Simulation summary

Calculations on a 2D sheet of TiNiCdTe₄ with LDA (remark: doubtful) yield a vacuum work function of 4.81 eV.

Calculations on neutral nitrogen in an interstitial position (Nᵢ) in epsilon-hafnium dihydride (I4/mmm) (24 atoms/cell) with r2SCAN yield a N(E) within ~0.4 eV of E_F of 0.239 states/eV per atom.

With PW91, we obtain for ReWO₆ (P4/mmm) a N(E) within ~0.4 eV of E_F of 0.170 states/eV per atom.

With PBE, we obtain for SnSi4C3Ge2 (R3m) a N(E) within ~0.4 eV of E_F of 0.130 states/eV per atom.